Computed values

Sr₃Rh₄Al₁₂ (P6₃/mmc); DFT-r2SCAN; mean Bader charge on strontium atoms: 1.22 e; mean Bader charge on rhodium atoms: -3.76 e; mean Bader charge on aluminum atoms: 0.95 e
C₁₈H₂₄CdN₁₀O₆ (P1̄); r²SCAN+rVV10; mean Bader charge on cadmium atoms: 1.34 e; mean Bader charge on carbon atoms: 0.47 e; mean Bader charge on oxygen atoms: -0.59 e; mean Bader charge on nitrogen atoms: -0.87 e; mean Bader charge on hydrogen atoms: 0.10 e
Ca2Pd9Bi (P4/mmm); DFT-r2SCAN; mean Bader charge on calcium atoms: 1.33 e; mean Bader charge on palladium atoms: -0.38 e; mean Bader charge on bismuth atoms: 0.75 e
HfNb₂Fe (Cmcm); DFT-r2SCAN; mean Bader charge on hafnium atoms: 1.10 e; mean Bader charge on niobium atoms: 0.17 e; mean Bader charge on iron atoms: -1.44 e
Ba₃CaSi₂ (Ibam); DFT-r2SCAN; mean Bader charge on barium atoms: 1.11 e; mean Bader charge on calcium atoms: 1.30 e; mean Bader charge on silicon atoms: -2.31 e
HfNbCAs (P6̄m2); DFT-r2SCAN; mean Bader charge on hafnium atoms: 1.83 e; mean Bader charge on niobium atoms: 1.49 e; mean Bader charge on carbon atoms: -2.03 e; mean Bader charge on arsenic atoms: -1.29 e
ScHfCoRu (F4̄3m); DFT-r2SCAN; mean Bader charge on scandium atoms: 1.50 e; mean Bader charge on hafnium atoms: 1.41 e; mean Bader charge on cobalt atoms: -1.02 e; mean Bader charge on ruthenium atoms: -1.89 e
YPdCu (C2/m); DFT-r2SCAN; mean Bader charge on yttrium atoms: 1.72 e; mean Bader charge on palladium atoms: -1.18 e; mean Bader charge on copper atoms: -0.54 e
Pd₅Au₄Al₄ (I4/m); DFT-r2SCAN; mean Bader charge on palladium atoms: -0.84 e; mean Bader charge on gold atoms: -0.92 e; mean Bader charge on aluminum atoms: 1.97 e
C₁₄H₁₀N₂O (P2₁); r²SCAN+rVV10; mean Bader charge on carbon atoms: 0.18 e; mean Bader charge on hydrogen atoms: 0.13 e; mean Bader charge on oxygen atoms: -1.21 e; mean Bader charge on nitrogen atoms: -1.31 e
BaPdGaSn (R3m); DFT-r2SCAN; mean Bader charge on barium atoms: 1.22 e; mean Bader charge on palladium atoms: -0.90 e; mean Bader charge on gallium atoms: -0.10 e; mean Bader charge on tin atoms: -0.22 e
SrEuO(BO₃) (Pnma); DFT-r2SCAN; mean Bader charge on strontium atoms: 1.64 e; mean Bader charge on europium atoms: 2.07 e; mean Bader charge on boron atoms: 2.40 e; mean Bader charge on oxygen atoms: -1.53 e
Cs₃Rh₂F₉ (P6₃/mmc); DFT-r2SCAN; mean Bader charge on cesium atoms: 0.94 e; mean Bader charge on rhodium atoms: 1.59 e; mean Bader charge on fluorine atoms: -0.67 e
LaPd₂Au₁₀ (Fmmm); DFT-r2SCAN; mean Bader charge on lanthanum atoms: 1.86 e; mean Bader charge on palladium atoms: -0.04 e; mean Bader charge on gold atoms: -0.18 e
Rb₄NaNp₃S₈ (R3̄m); r²SCAN+rVV10; mean Bader charge on rubidium atoms: 0.80 e; mean Bader charge on sodium atoms: 0.86 e; mean Bader charge on neptunium atoms: 2.01 e; mean Bader charge on sulfur atoms: -1.26 e
Sr2ZnP (Amm2); r²SCAN+rVV10; mean Bader charge on strontium atoms: 1.32 e; mean Bader charge on zinc atoms: -0.89 e; mean Bader charge on phosphorus atoms: -1.75 e